Computed values

Compound	Functional	Remark	Result
gas-phase reaction SiCl(CH3)3 → Si(CH2)(CH3)2 + HCl	transition-state theory on PBE0-D3(BJ) with Lindemann falloff	the same calculation in ωB97M-V missed its lab check on main-group rates; the saddle lies below the separated products	base-10 logarithm of the reaction rate constant in s⁻¹ at 300 °C in N$_2$ at 100 Pa -13.3
CH$_2$CCHCCH$_2$/Mo(111)	rev-vdW-DF2	-	net QTAIM charge on the adsorbate -1.67 e; ΔΦ$_{ads}$ at an area of 1.2 nm² per adsorbate -0.21 eV; maximum harmonic vibrational wavenumber of the adsorbate 3014 1/cm